crystal	space group	system	functional	result
W3RuIr2	No. 123	(101) surface plane, 5.4 Å film	HSE06	electronic DOS in a window of about ±0.2 eV centered on the Fermi energy 0.584 states/eV per atom
Hf4SnSe9Te	No. 8	isolated sheet, 1 layer	optPBE-vdW	ionisation energy 5.53 eV